NiBe5 intermetallic in F-43m, cubic | PBE | shear modulus: 152 GPa | Young's modulus: 337 GPa
calcium platinum arsenide CaPtAs in I41md, tetragonal | r2SCAN | Bader charge of Pt: -1.00 e
Ti5Si3C in P63/mcm, hexagonal | r2SCAN | density: 4.50 g/cm³ | energy above competing phases: -12 meV/atom | cohesive energy: 5.87 eV/atom | states at Fermi level: 0.56 per eV per atom
vanadium cobalt boride V5Co2B12 in Immm, orthorhombic | PBE | density: 5.61 g/cm³ | energy above competing phases: -1 meV/atom | cohesive energy: 6.57 eV/atom | states at Fermi level: 0.40 per eV per atom
manganese bromide Mn7Br13 in P3, trigonal | r²SCAN+U+rVV10 | magnetic moment: 1.2 μB/atom
zirconium nickel ruthenium boride ZrNiRu2B2 in Cmmm, orthorhombic | r2SCAN | bulk modulus: 256 GPa
V2FeC2 in Cmcm | r2SCAN | magnetic moment: 0.4 μB/atom
cesium hafnium selenide Cs2HfSe3 in Cmcm, orthorhombic, no spin | PBE | calculated least direct gap: 1.62 eV
potassium nickel fluoride KNiF4 in P4/mmm, tetragonal | r²SCAN+U (remark: the magnetic order is undecided) | largest atomic moment: 1.08 μB | magnetisation: 0.14 T | size of the spin polarisation at Fermi level: 100 % | lead of parallel spins over the best other order: 2.2 meV per magnetic atom
copper chromium fluoride CuCrF6 in P21/c, monoclinic | r²SCAN+U | largest atomic moment: 2.17 μB | magnetisation: 0.13 T
lutetium orthoborate in P21/m, monoclinic | r²SCANh | magnetic moment: 0.0 μB/atom
LiMn(O2)(PO4) in C2/m, monoclinic | r²SCAN+U | largest atomic moment: 3.13 μB | magnetisation: 0.37 T | size of the spin polarisation at Fermi level: 100 % | lead of parallel spins over the best other order: 6 meV per magnetic atom
Pt5Sn2 in P4/mmm | PBE | density: 15.96 g/cm³ | cohesive energy: 5.21 eV/atom | states at Fermi level: 0.20 per eV per atom
Mg3Au intermetallic in P63/mmc, hexagonal | r2SCAN | formation energy: -0.4 eV/atom
CdCrF5 in C2/c | r²SCAN+U | density: 4.45 g/cm³ | energy above competing phases: 26 meV/atom
TlAg2AuS2 in C2/m | r²SCAN+rVV10 | magnetic moment: 0.0 μB/atom
BaSr2F6 in P-3m1 | HSE06 | formation energy: -4.1 eV/atom
Ca2MnPCl3 in P3m1, trigonal | r2SCAN | density: 2.52 g/cm³ | cohesive energy: 4.19 eV/atom
Ag2TiTeO6 in R3 | PBE | density: 5.90 g/cm³ | energy above competing phases: -1 meV/atom | cohesive energy: 4.44 eV/atom
Li3Al2H8(BH4) in Pnma, orthorhombic | r2SCAN | volume: 13 Å³/atom
GdWB in P-62m | r2SCAN | largest atomic moment: 7.04 μB | magnetisation: 0.00 T | size of the spin polarisation at Fermi level: 0.0 % | lead of parallel spins over the best other order: -7 meV per magnetic atom
potassium zinc palladium fluoride K2ZnPdF6 in P4/mmm, tetragonal | r2SCAN | magnetic moment: 0.0 μB/atom
silver aluminum sulfide AgAl3S5 in Cm, monoclinic | r²SCANh | volume: 22 Å³/atom
ScAuGa intermetallic in Pnma, orthorhombic | r2SCAN | bulk modulus: 115 GPa